{"formula": "CoIn7Ga8Al16O48", "sg": "C2", "xc": "r2SCAN meta-GGA", "density [g/cm³]": 4.73, "energy above competing phases [meV/atom]": 124, "cohesive energy [eV/atom]": 5.47}
{"formula": "Mg8AlSn7As16", "sg": "I-4", "xc": "r2SCAN meta-GGA", "density [g/cm³]": 4.28, "energy above competing phases [meV/atom]": 29, "cohesive energy [eV/atom]": 3.10, "states at Fermi level [per eV per atom]": 0.27}
{"formula": "Sc2ZrO", "sg": "Cmmm", "xc": "r2SCAN meta-GGA", "density [g/cm³]": 4.65, "energy above competing phases [meV/atom]": 40, "cohesive energy [eV/atom]": 5.72, "states at Fermi level [per eV per atom]": 0.89}
{"formula": "MoAs2O7", "sg": "P2_1/c", "xc": "r2SCAN+U+rVV10", "density [g/cm³]": 4.27, "energy above competing phases [meV/atom]": 30}
{"formula": "IrCuZn", "sg": "C2/m", "xc": "r2SCAN meta-GGA", "density [g/cm³]": 13.53, "energy above competing phases [meV/atom]": 66, "cohesive energy [eV/atom]": 4.26, "states at Fermi level [per eV per atom]": 0.42}
{"formula": "Th5GeSe4", "sg": "I4/m", "xc": "r2SCAN meta-GGA", "density [g/cm³]": 9.63, "energy above competing phases [meV/atom]": -2, "cohesive energy [eV/atom]": 5.97, "states at Fermi level [per eV per atom]": 0.69}
{"formula": "Pb9TiO11", "sg": "P1", "case": "no spin", "xc": "r2SCAN+rVV10", "density [g/cm³]": 9.07, "cohesive energy [eV/atom]": 4.58}
{"formula": "RhBiSb", "sg": "P2_1/c", "xc": "r2SCAN meta-GGA", "density [g/cm³]": 10.20, "energy above competing phases [meV/atom]": -11, "cohesive energy [eV/atom]": 3.78, "states at Fermi level [per eV per atom]": 0.09}